Q: What does harmonic transition-state theory on rev-vdW-DF2 give for decomposition of surface-bound Ru(CH₃C(CH)CHC(CH₂)CH₃) to adsorbed Ru and adsorbed CH₃C(CH)CHC(CH₂)CH₃ on ruthenium (101̄5) (remark: this method missed its lab check on barriers; the barrier may be far too high, as the path may not begin at the reactant's lowest pose)?
A: The log10 of the forward rate constant in s⁻¹ at 200 °C is -1.4, the log10 of the forward rate constant in s⁻¹ at 300 °C is 1.2, the log10 of the forward rate constant in s⁻¹ at 400 °C is 3.1 and the lg(k_rev/s⁻¹) at 300 °C, site-normalised, unit coverages is 5.0.